HSE run on Ti6MoAl5 [Cmmm] finished: V/N = 15.8 A^3/atom